Calculated properties

r2SCAN+rVV10 run on ordered MoS0.75Te1.25 [Cm], under uniaxial strain of -3.6% in the [010] direction, other dimensions fixed finished: m_h* (harmonic average over directions) = 1.230 m_e, E_strain = 15.95 meV atom⁻¹, σ (uniaxial, tension positive) = -6.529 GPa